Calculated properties

r2SCAN+rVV10 predicts that CH4 on Ge(110) terminated by one H atom per surface Ge atom (coverage 0.74 per nm², intact) has a Q_Bader(adsorbate), net of -0.01 e and an E_vac(after adsorption) − E_vac(before adsorption) of -0.02 eV. r2SCAN+rVV10 predicts that the reaction CH3* + H* → CH4(g) (recombinative desorption) at the two atoms of the upper terrace's last dimer (Si-CH3 and Si-H) on otherwise clean Si(001)-2×1 with rebonded SB steps (4.73 nm² cell) (remark: other bonds change too; the steps were kept buckled, though a level form with spins is lower in some methods) has a zero-point correction to ΔE_rxn, to the separated products of 0.00 eV. optB88-vdW//rev-vdW-DF2 predicts that the W(110) surface reaction step WOF4(s) + Si(CH3)3(s) → WOF3(s) + SiF(CH3)3(s), with (s) denoting an adsorbed surface species (remark: this method puts whole depositions too far uphill) has a reaction energy E_rxn, non-interacting separate adsorbates of -0.48 eV. optB86b-vdW on r2SCAN geometries predicts that solute Ca atoms in Rh (Fm-3m) (remark: the same calculation in r2SCAN missed its lab check on differences between solutes) has an equilibrium activation enthalpy of vacancy-assisted diffusion, with its most stable site as the zero of energy of 3.38 eV. r2SCAN+rVV10 with HSE06 band edges gives Ti at an interstitial site in MgZnSe2 (P-4m2) (an ordered alloy, with the pure elements as reservoirs) (remark: a lower state may be missing; not checked against measurements) a formation energy (E_F = E_g/2) of 0.94 eV and a favored charge state for the Fermi level at the gap center of 2 e. r2SCAN+rVV10 gives polar Pca2₁ ZrO2 with cation-site La and anion-site Cl fractions of 6.25% and 3.12% respectively (stress-free, one quasi-random Zr30La2O62Cl2 cell) (remark: not checked against measurements) an ε_∞ (mean) of 5.08. r2SCAN with HSE06 band edges gives Pt incorporated on the Al sublattice in cubic AlP (remark: such peaks were too low in GaN) a PL peak position for radiative hole capture by the -1 charge state of 1.15 eV. r²SCAN gives interstitial Ag (Ag_{i}) diffusion in anatase (TiO2) (path: the lowest for long-range travel, charge +2) (remark: not checked against measurements) a migration barrier of 1.00 eV and a migration volume ΔV_m = ∂E_m/∂P of 4.5 Å^3. r2SCAN on r2SCAN+rVV10 geometries predicts that a Si atom (bonded to 3 H and N; one of 2 alike) of intact adsorbed trisilylamine on bare monoclinic-phase HfO2 (-111) substrate (coverage 0.76 per nm²) (remark: at best metastable, as a reacted form is lower) has a Bader effective charge of silicon in the ground state of 2.73 e, a final-state Bader charge of Si, including the core-hole charge of 2.04 e and a screening electrons gained by the adsorbate with the core hole (Bader count, which overstates charge transfer) of 0.21. HSE06 on r2SCAN geometries predicts that an O atom (bonded to 1 In and 2 Zn; to 1 In and 3 Zn without the defect; 3.02 Å from the defect) at interstitial H (charge +1; as a hydroxyl; nearest metals Zn at 2.4 Å, Zn at 2.4 Å, Zn at 2.5 Å, Zn at 2.7 Å and In at 2.7 Å) in a-In–Ga–Zn–O with cation ratio In:Ga:Zn = 1:1:4 (remark: such values missed their lab check; a learned potential made the glass; the sign means little, as η is near 1) has a nuclear quadrupole coupling constant C_Q of ¹⁷O of 2.94 MHz. GGA-PBEsol predicts that cation-codoped polar orthorhombic ZrO2 containing Ca (6.25% of cation sites) and W (6.25% of cation sites) (stress-free, one quasi-random Zr28Ca2W2O64 cell, uniform polarization reversal with oxygen crossing the cation planes, through Pbcm) (remark: not checked against measurements) has a ferroelectric switching barrier of 123.4 meV per formula unit, an energy of the switched state referenced to the as-built state, dopants staying on the same sites of 0.1 meV per formula unit and a P_s = ΔP/2 along the c axis of 67.1 μC cm⁻². r2SCAN on HSE06 geometries gives Y incorporated on the Ge sublattice in alpha-quartz GeO2 (P3121) (charge +1, spin 1, about C1 symmetry, nucleus: O with 1 Ge at 1.78 Å, with the most spin) (remark: a lower, rearranged state exists; the ground state is unsure) a C_Q(¹⁷O) of -13.7 MHz and a N↑ − N↓ in the atom's Voronoi cell of 0.960 electrons. RPBE ΔSCF on r2SCAN+rVV10 geometries predicts that a Cl atom (bonded to Si, and to Ta of the surface; Cl-Si 2.50 Å, Cl-surface Ta 2.52 Å; one of 3 alike) of intact adsorbed Si2Cl6 on clean, distorted cubic TaN(100) surface (coverage 0.65 per nm²) (remark: not checked against measurements; the thin slab distorts; the surface is metastable, as it has a lower form; partly dissociated, with a bond stretched by over 18%; the slab is probably too thin, so it may be 0.4 eV off) has a ΔBE(Cl 2p3/2) vs. Cl bonded to Si in Si2Cl6(g) (adsorbate-free surface work function Φ added) of -4.10 eV. a mean-field microkinetic model on r2SCAN+rVV10//rev-vdW-DF2 (worse than guessing on published processes) gives the thermal ABC-type ALD process CoCp(CO)2/O2/NH3 for Co on the Co(0001) surface (doses: 10 Pa for 2 s then 100 Pa for 10 s then 100 Pa for 10 s, with 5 s purges) (remark: this model missed its lab check; the model has no sink for the precursor's carbon, so any that stays limits growth; self-limited growth, with solid C favoured; the cycles swing, perhaps falsely, and their mean is taken) a net number of Co atoms deposited per unit area per cycle at 200 °C of 4.7 atoms/nm². r²SCAN gives InN (P63mc) (wurtzite structure, in tension along [2-1-10], other stresses relaxed) an E (small strain) of 158 GPa. r2SCAN+rVV10 predicts that the band of the bend of OH bonded to three Al (the lower in wavenumber of 2 such; 3 modes per cell) at the reacting site before the step O-H* + SiMe3(NMe2) → O-SiMe3* + HNMe2 on OH-terminated α-Al2O3(1-102) with 4.1 terminal OH nm⁻² and 4.1 bridging OH nm⁻² (1.2 nm² cell) (remark: such values missed their lab check in r2SCAN+rVV10) has a harmonic vibrational frequency (intensity-weighted average) of 1107 cm⁻¹ and a ν̃_harm with H replaced by ²H of 798 cm⁻¹. r²SCAN gives an In atom (bonded to 6 O at 2.14 to 2.29 Å) in amorphous In-Zn oxide (In:Zn = 1:1) (defect-free, quenched sample 6) (remark: such values missed their lab check, which had only other elements; a learned potential made the glass) a C_Q(¹¹⁵In) of -77 MHz and a quadrupolar asymmetry of 0.26. HSE06 gives Fe on Si's site in ZrSiO4 (I41/amd) a nearest-neighbour distance d_NN of Fe (neighbour: O), charge -1 of 1.81 angstrom, a displacement of Fe from the lattice site in charge state -1 of 0.00 angstrom, a nearest-neighbour distance d_NN of Fe (neighbour: O), charge -2 of 1.88 angstrom and a displacement of Fe from the lattice site in charge state -2 of 0.00 angstrom. B3LYP-D4/C-PCM with no outer waters gives [Hf(C3H2O4)(OH)(H2O)5]⁺ in aqueous solution (square antiprismatic, singlet, ligand bound by 2 carboxyl O; ligand, in any protonation state: malonate) a highest vibrational wavenumber in the harmonic approximation of 3841 cm⁻¹. DD-PBE0 on HSE06 geometries gives Sr incorporated on the Zr sublattice paired with Cl incorporated on the O sublattice in monoclinic ZrO2 (charge -2, spin 1/2, on the O site with 3 Zr at a mean 2.09 Å, about C1 symmetry, nucleus: Zr with 6 O at 2.03 to 2.30 Å and 1 Cl at 2.49 Å, with the most spin) (remark: not checked against measurements) a quadrupolar coupling constant of ⁹¹Zr of 37.9 MHz. HSE06 predicts that H at an interstitial site paired with an As vacancy in zincblende GaAs (net spin 1 μB at charge +1 and 0 μB at charge 0) (remark: one charge is never the lowest (negative U)) has a (1+/0) level relative to the valence band maximum of 0.30 eV and a (1+/0) level's depth below the conduction band minimum of 1.05 eV. RPBE on rescaled r2SCAN geometries gives an additional C atom in a-Mo2C (mean over cells, without zero-point energy) (remark: not checked against measurements; exchange with the host's own atoms wasn't searched, and may be easier; for H in metallic glasses such barriers are mostly above the measured ones; a learned potential made the glass) a permeation barrier per C atom with respect to diamond of 2.21 eV. r²SCAN gives tantalum at a Σ = 17 (410)[001] symmetrical tilt boundary in an fcc copper bicrystal (substituting on the most open Cu site, one solute atom per 0.79 nm²) (remark: this method missed its lab check) an E_seg vs. substitutional solute in bulk Cu (E_seg < 0: segregation favored) of -1.09 eV. r2SCAN on r2SCAN+rVV10 geometries gives a C atom (bonded to 2 H, N and C; one of 6 alike) of intact adsorbed Al(NEt2)3 on α-cristobalite SiO2(101) with 4.9 Q³ silanols/nm² (coverage 0.61 per nm²) (remark: at best metastable, as a reacted form is lower) a Bader effective charge of carbon in the ground state of 0.35 e, a final-state Bader charge of C, including the core-hole charge of -0.77 e, a screening electrons gained by the adsorbate with the core hole (Bader count, which overstates charge transfer) of 0.07 and an initial-state ΔBE(C 1s) range across like atoms (max − min) of 0.15 eV.